With HSEsol, we obtain for Au4 Ca2 Ga3 Sn1 (No. 115) a mean density of states in a window of roughly ±0.4 eV centred on E_F of 0.336 states/eV per atom.
Calculations on Al3 Ni1 Pt2 (No. 115) with r2SCAN+rVV10 yield a mean density of states in a window of roughly ±0.4 eV centred on E_F of 0.473 states/eV per atom.
Calculations on Hg4 Po1 Te3 (No. 221) with PBEsol yield a mean density of states in a window of roughly ±0.4 eV centred on E_F of 0.518 states/eV per atom and a mixing energy relative to HgPo and HgTe in the Fm-3m structure of 5.172 meV atom⁻¹.
With HSE06, we obtain for a Ta dopant on a Ti site in N4 Ti2 Zr1 (No. 63) (1 in 12) a mean density of states in a window of roughly ±0.4 eV centred on E_F of 0.049 states/eV per atom.